[r²SCAN] CsZn4(BO3)3 in P2/c, #13, T = 300 K: median free path ℓ of the phonons that carry heat = 22 nm, median v_g of heat-carrying phonons = 1.9 km/s, median lifetime of the phonons responsible for heat conduction = 9.0 ps
[r²SCAN] Y3Ag2Al9 intermetallic in Immm, #71: unscreened plasma frequency = 3.1 eV, RMS Fermi speed = 0.50 ×10⁶ m/s, Fermi-level density of states g(E_F) summed over spin = 0.28 per eV per atom, electron-phonon coupling parameter λ_ep = 0.26, transport EPC parameter = 0.27, phonon energy at which the cumulative transport electron-phonon coupling reaches half its total = 17 meV
[HSE06+SOC] potassium cadmium arsenide (K4CdAs2) in R-3m, #166, valence-band holes: maximum power factor divided by relaxation time at 300 K = 16 ×10¹⁰ W/(m K² s), maximum power factor divided by relaxation time at 600 K = 17 ×10¹⁰ W/(m K² s), maximum power factor divided by relaxation time at 900 K = 17 ×10¹⁰ W/(m K² s)
[r²SCAN] zirconium copper germanide (Zr3Cu4Ge2) in P-62m, #189: Zr phonon band center = 164 1/cm, Cu phonon band center = 162 1/cm, Ge phonon band center = 196 1/cm
[r2SCAN and r2SCAN+rVV10] In5P3S3 in Pmm2, #25: refractive index n_a (E ∥ a) = 2.720, n_b = 2.664, n_c = 2.678
[r2SCAN+U] Mn3B7O13F boracite, T = 600 K: 100 × F_cubic/F_harmonic at classical thermal displacements = 15, 100 × τ_4ph⁻¹/τ_total⁻¹ for heat-carrying modes = 10, off-diagonal contribution to lattice thermal conductivity in percent = 22
[r²SCAN] Be2Sn2AsP3 in C2 (remark: signs depend on the cell's orientation): nonlinear optical coefficient d23 = 30.9 pm/V, nonlinear optical coefficient d16 = -24.1 pm/V, nonlinear optical coefficient d14 = 18.4 pm/V, nonlinear optical coefficient d22 = 2.69 pm/V
[r2SCAN+SOC] NaTl-type NaIn, valence-band holes (remark: The undoped crystal's own electrons and holes change the coefficient by 10 μV/K or more up to 10²¹ per cm³ at 300 K, up to 10²¹ at 600 K and up to 10²¹ at 900 K, and the second set's often at heavier doping and lower temperature too. Those values, of which some even have their sign reversed, hang on the overlap, and on giving electrons and holes the same relaxation time. r2SCAN can close a real gap. HSE06 gives these bands no gap): 900 K Seebeck coefficient when doped to 1e+18 carriers per cubic centimeter = -33 uV/K, 900 K Seebeck coefficient when doped to 1e+19 carriers per cubic centimeter = -32 uV/K, 900 K Seebeck coefficient when doped to 1e+20 carriers per cubic centimeter = -29 uV/K, 900 K Seebeck coefficient when doped to 1e+21 carriers per cubic centimeter = 12 uV/K
[r²SCAN] tetragonal perovskite barium titanium oxide (remark: has imaginary modes): phonon ω_min (imaginary modes negative) = -129 1/cm, high-frequency edge of the phonon DOS = 779 1/cm, highest longitudinal-optic mode frequency at the Brillouin zone centre = 739 1/cm
[r2SCAN+SOC] Sr3Ca2Si2N6 in C2/c, #15, n-type conduction: 900 K Seebeck coefficient when doped to 1e+18 carriers per cubic centimeter = -542 uV/K, 900 K Seebeck coefficient when doped to 1e+19 carriers per cubic centimeter = -345 uV/K, 900 K Seebeck coefficient when doped to 1e+20 carriers per cubic centimeter = -163 uV/K, 900 K Seebeck coefficient when doped to 1e+21 carriers per cubic centimeter = -58 uV/K
[r²SCAN] barium strontium iridium oxide (Ba2SrIrO6) in Fm-3m, #225: magnetization M = 0.0 Bohr magnetons per atom
[r²SCAN] CrB-type ThRh: ω_p (E ∥ a) = 5.6 eV, plasma frequency along the b axis = 4.5 eV, c-axis plasma frequency = 6.2 eV